crystal  space group  case  experimental value  functional  remark  result
Ga2SeS  P63mc  -  -  PET-MAD-S 1.6+D3(BJ) (machine-learned potential)  -  B_0 36 GPa
In3Ni2  P-3m1  at 9 GPa  -  r2SCAN meta-GGA  -  N(E) within ~0.2 eV of E_F 0.283 states/eV per atom
Co6Gd2MgNi3  R3m  -  -  PBE+U  -  net magnetization 0.45 μB per atom
α-AlLiO2  -  -0.75% biaxial strain in the (0001) plane  -  DFT (PBEsol)  without LO-TO splitting  highest Γ-point phonon frequency 724 1/cm
GaAl2P3  I-4m2  on the lattice of GaAl2As3  -  r2SCAN meta-GGA  -  Debye temperature from elastic wave velocities 497.9 K
ScAsSe2Te  -  sheet  -  DFT (PBEsol)  -  average nearest-neighbor distance ⟨d_NN⟩ 2.716 Å; separation of the outermost nuclei along the surface normal 6.509 Å; length of lattice vector a 3.850 Å; As-site bond length averaged over the 6 nearest neighbours 2.727 Å
AuInP2  P-4m2  -  -  DFT (PBE)  -  Debye temperature from elastic wave velocities 216.1 K
Ba3O9Ti2Zr  P4/mmm  +1% biaxial strain in the (001) plane  -  DFT (PBE)  -  computed E_g^dir 1.895 eV
MoSe3TeZr  P3m1  -  -  rev-vdW-DF2  -  atomic volume 23.6 Å3/atom
ReS2Se2Sn  P3m1  -  -  DFT (PBE)  -  net magnetization 0.15 μB per atom
2H-CuGaO2  P63/mmc  -  CuGaO2 (delafossite): optical gap 3.6 eV (direct absorption edge)  HSE06+D3(BJ)-ATM  -  computed band-gap energy 2.19 eV
In3GaN3As  P3m1  +4.5% shear strain between [0001] and [11-20]  -  r2SCAN meta-GGA  without LO-TO splitting  highest Γ-point phonon frequency 553 1/cm
Mo2TaW3  Cm  -  -  CHGNet 0.3.0 (machine-learned potential)  -  atomic volume 16.4 Å3/atom
AlNi2W  Fm-3m  -  -  DFT (PBEsol)  -  N(E) within ~0.2 eV of E_F 0.643 states/eV per atom; mean Fermi velocity ⟨v_F⟩ 4.054 10⁵ m/s; arithmetic mean of the Voigt and Reuss shear moduli 53.76 GPa; E_Hill 149.7 GPa; C11 251.7 GPa; C12 220.9 GPa
Ni3Te3Tl  P63/m  -  -  SevenNet-l3i5 (machine-learned potential)  -  lowest optical phonon frequency at Γ (imaginary shown as negative) 14.31 1/cm
W2Se3Te  Pmn21  -  -  DFT-LDA  -  reciprocal of the direction-averaged inverse hole effective mass 0.917 m₀